Computed values

| Compound | Symmetry | Case | Method | Remark | N$_{p}$↑ − N$_{p}$↓ in the atom's PAW sphere [electrons] |
|---|---|---|---|---|---|
| ordered Hf$_{0.5}$Zr$_{0.5}$O$_{2}$ | Pc | Y-F pair (Y$_{\mathrm{Hf}}$–F$_{\mathrm{O}}$), polar orthorhombic phase, Hf and Zr in alternate (001) planes, charge +1, spin 1/2, on the O site with 2 Hf and 1 Zr at a mean 2.11 Å, about C1 symmetry, nucleus: O with 2 Zr at 2.05 to 2.35 Å, 1 Hf at 2.14 Å and 1 O at 2.35 Å, 2.35 Å from the atom with the most spin | HSE06 hybrid DFT | a lower, rearranged state exists | 0.271 |
| hafnon (hafnium orthosilicate) | - | Ti-Si pair (Ti$_{\mathrm{Hf}}$–Si$_{\mathrm{Hf}}$), charge +1, spin 1/2, about C1 symmetry, nucleus: O with 1 Si at 1.68 Å and 1 Hf at 2.16 Å, with the most spin | HSE06 hybrid DFT | - | 0.634 |
| β-gallium(III) oxide | - | Li-Zn pair (Li$_{\mathrm{i}}$–Zn$_{\mathrm{Ga}}$), charge +2, spin 1, on the Ga site with 4 O at a mean 1.84 Å, about Cs symmetry, nucleus: O with 3 Ga at 1.86 to 1.99 Å, 2.43 Å from the atom with the most spin, mean of 2 alike | HSE06 hybrid DFT | - | 0.152 |
| α-aluminum oxide | - | H-Ca pair (H$_{\mathrm{i}}$–Ca$_{\mathrm{Al}}$), charge +1, spin 1/2, about C1 symmetry, nucleus: O with 4 Al at 1.87 to 2.24 Å and 1 O at 2.10 Å, with the most spin | HSE06 hybrid DFT | - | 0.467 |
| low quartz (silicon dioxide) | - | Na-S pair (Na$_{\mathrm{i}}$–S$_{\mathrm{O}}$), charge 0, spin 1/2, about C1 symmetry, nucleus: O with 2 Si at 1.59 to 1.69 Å, 1.69 Å from the atom with the most spin | HSE06 hybrid DFT | - | 0.053 |
| rutile GeO2 | P42/mnm | Zn on Ge's site, charge +1, spin 3/2, about C2h symmetry, nucleus: O with 3 Ge at 1.88 to 1.90 Å, 4.8 Å from the atom with the most spin, mean of 2 alike | HSE06 hybrid DFT | - | 0.026 |
| hexagonal lanthana | P$\bar{3}$m1 | La-site Co (Co$_{\mathrm{La}}$), charge +3, spin 5/2, about Cs symmetry, nucleus: O with 1 Co at 1.80 Å and 3 La at 2.59 to 2.75 Å, 1.8 Å from the atom with the most spin, mean of 2 alike | HSE06 hybrid DFT | a lower, rearranged state exists | 0.368 |
| bixbyite indium(III) oxide | Ia$\bar{3}$ | O-site Br (Br$_{\mathrm{O}}$), charge +2, spin 1/2, about C1 symmetry, nucleus: O with 4 In at 2.12 to 2.25 Å, 2.69 Å from the atom with the most spin | HSE06 hybrid DFT | - | 0.054 |
| HfO2 | Pca21 | Zr on Hf's site next to interstitial O, charge +1, spin 1/2, about C1 symmetry, nucleus: O with 1 O at 1.31 Å, 1 Zr at 2.16 Å and 2 Hf at 2.19 to 2.84 Å, part of the defect, 1.31 Å from the atom with the most spin | HSE06 hybrid DFT | this charge is never the stable one; the electron may be partly the host's own | 0.299 |
| β-Si3N4 | P63/m | B on Si's site next to Mg on Si's site, charge -2, spin 1/2, about Cs symmetry, nucleus: N with 1 B at 1.56 Å, 1 Si at 1.74 Å and 1 Mg at 2.00 Å, with the most spin | HSE06 hybrid DFT | - | 0.517 |
| rutile SnO2 | P42/mnm | Cu on Sn's site, charge 0, spin 3/2, about C2v symmetry, nucleus: O with 1 Cu at 2.01 Å and 2 Sn at 2.05 Å, 2.01 Å from the atom with the most spin, mean of 4 alike | HSE06 hybrid DFT | the ground state is unsure | 0.142 |
| m-zirconium dioxide | - | Zr-site Pt (Pt$_{\mathrm{Zr}}$), charge -1, spin 1/2, about C1 symmetry, nucleus: O with 1 Pt at 1.98 Å and 2 Zr at 2.02 to 2.15 Å, 1.98 Å from the atom with the most spin | HSE06 hybrid DFT | this charge is never the stable one | 0.007 |
| cubic Y2O3 | Ia-3 | Zr on Y's site next to Zr on Y's site, charge -1, spin 1/2, on the Y site with 6 O at a mean 2.28 Å and the Y site with 6 O at a mean 2.28 Å, about C1 symmetry, nucleus: O with 1 Zr at 2.16 Å and 3 Y at 2.25 to 2.32 Å, 2.16 Å from the atom with the most spin | HSE06 hybrid DFT | - | 0.010 |
| wurtzite ZnO | P63mc | Ir on Zn's site, charge 0, spin 3/2, about C3v symmetry, nucleus: O with 3 Zn at 1.96 to 1.97 Å and 1 Ir at 2.15 Å, 2.15 Å from the atom with the most spin, mean of 3 alike | HSE06 hybrid DFT | - | 0.103 |
| wurtzite AlN | P63mc | Mg on Al's site next to Zn on Al's site, charge -1, spin 1/2, about Cs symmetry, nucleus: N with 3 Al at 1.85 to 1.88 Å and 1 Zn at 1.99 Å, 3.2 Å from the atom with the most spin, mean of 2 alike | HSE06 hybrid DFT | - | 0.048 |
| rutile titania | P4$_{2}$/mnm | Ti-site Ni (Ni$_{\mathrm{Ti}}$), charge -2, spin 1, about D2h symmetry, nucleus: O with 2 Ti at 1.86 to 1.87 Å and 1 Ni at 2.05 Å, 2.05 Å from the atom with the most spin, mean of 4 alike | HSE06 hybrid DFT | - | 0.029 |
| wurtzite GaN | P63mc | Ca on Ga's site next to Cd on Ga's site, charge +1, spin 3/2, about C1 symmetry, nucleus: N with 3 Ga at 1.96 to 1.98 Å and 1 Ca at 2.26 Å, with the most spin | HSE06 hybrid DFT | a state with opposed spins is lower; the ground state is unsure | 0.498 |
| 4H-silicon carbide | - | Si-site Be (Be$_{\mathrm{Si}}$), 4H polytype, charge 0, spin 1, on the hexagonal site of Si, about Cs symmetry, nucleus: Be with 3 C at 1.77 to 2.06 Å, part of the defect, 2.06 Å from the atom with the most spin | HSE06 hybrid DFT | - | 0.069 |
| MgO | Fm-3m | Pd on Mg's site, charge -1, spin 1/2, about D4h symmetry, nucleus: O with 5 Mg at 1.92 to 2.08 Å and 1 Pd at 2.38 Å, 2.38 Å from the atom with the most spin, mean of 2 alike | HSE06 hybrid DFT | - | -0.004 |
| h-BN | P63/mmc | Si on B's site next to a vacancy of B, at the measured lattice, charge -1, spin 1/2, about C1 symmetry, nucleus: N with 3 B at 1.44 to 1.47 Å, 2.44 Å from the atom with the most spin | HSE06 hybrid DFT | - | 0.022 |